Crystal & Space group & System & Functional & Result \\
\hline
Hf3Co2Cu2Sb4 & P-4m2 & temperature: 300, bands: hse06, carriers: electrons, doping: 19 & AMSET without the carriers' screening of phonons (r²SCAN's bands fitted to HSE06's, with spin-orbit coupling) & n-type carrier mobility at 300 K computed with AMSET 318 cm²/(V s); AMSET electron mobility along the second-best axis at 300 K 461 cm²/(V s); ratio of POP to total scattering rate for electrons in the pristine crystal at T = 300 K 99 %; intrinsic electron–polar-phonon scattering rate at 300 K 11.1 per ps; electron drift mobility μ computed using AMSET at a carrier density of 10¹⁹ cm⁻³ and 300 K 162 cm²/(V s); electrical conductivity σ calculated with AMSET for 10¹⁹ cm⁻³ electron doping at 300 K 260 S/cm \\
Pb₃MgSe₂S₂ & I4/mmm & - & r²SCAN & volumetric mass density 6.88 g/cm3; energy above the convex hull of competing phases 116 meV per atom; E_coh per atom 3.45 eV atom⁻¹ \\